Simulation summary

Within HISS, a neutral Vac<sub>O</sub> center in a sheet of CuAsO<sub>2</sub> (32-atom cell) (remark: doubtful) is found to have an ionization potential of 5.36 eV. Within sX-LDA, ordered LiTe<sub>0.5</sub>S<sub>1.5</sub>(001) surface [No. 14] (7.7 Å film) is found to have an ionization potential of 6.12 eV.